{"formula": "BaTiO3–BaZrO3 perovskite superlattice with (110) orientation", "case": "alternating 3 and 1 cation planes, zero stress", "xc": "LDA", "remark": "not checked against measurements", "energy of formation from the perovskites, 0.75 BaTiO3 + 0.25 BaZrO3 [meV per formula unit]": 26.1}